Computed values

With LAK on r²SCAN geometries, we obtain for an O atom (bonded to 2 In, 1 Ga and 1 Zn; 3.20 Å from the defect) at an O vacancy (charge +2; the missing O was bonded to 2 In and 1 Ga; nearest metals Ga at 1.7 Å, In at 2.5 Å, In at 2.7 Å, Zn at 3.1 Å and In at 3.4 Å) in amorphous InGaZnO4 of low density (4.75 g/cm³) (remark: such values missed their lab check; a learned potential made the glass) a C_Q (e²qQ/h) of ¹⁷O of -1.83 MHz.
Calculations on perovskite SrSnO3 ((110) film at -2% biaxial strain, space group Pnma, pseudocubic axes a ≤ b) with GGA-PBEsol (remark: not checked against measurements) yield a lattice constant a of 4.042 angstrom, a lattice constant b of 4.042 angstrom, a c-axis length of 3.963 angstrom, a V per formula unit of 64.71 Å^3, a ⟨B–X–B⟩ angle (B = octahedral cation, X = bridging anion) of 155.0 deg and a maximum deviation of the cell angles from 90° of 2.2 deg.
With r²SCAN, we obtain for Sn migration by the interstitial mechanism in monoclinic HfO2 (space group P21/c) (path: the lowest for long-range travel within one plane, charge +4) (remark: a rival form or path lies close; not checked against measurements) a ΔP_min, lowest principal value of the transition-state elastic dipole tensor less the orientational average of the ground-state one (P > 0 for expansion) of 2.0 eV, a middle principal value of the elastic dipole difference between the transition state and the orientational average of the ground state, positive for expansion of 10.4 eV and a maximum eigenvalue of the elastic dipole difference P_saddle − ⟨Pgs⟩, with ⟨ ⟩ the average over orientations (positive = expansive) of 20.4 eV.
With r²SCAN+rVV10, we obtain for Cl-adsorbed β-Si3N4(10-10) (3.0 atoms/nm² added to the pristine surface) (1.32 nm² cell) (remark: a rebuilt layer, which a real surface needn't reach; from a provisional projection) an ICOHP_avg,before of retained Si–N back bonds for surface Si that ends up bonded to 1 added Cl of -9.27 eV and a mean ICOHP of the intact Si–N back bonds after modification, for surface Si bonded to 1 added Cl of -7.99 eV.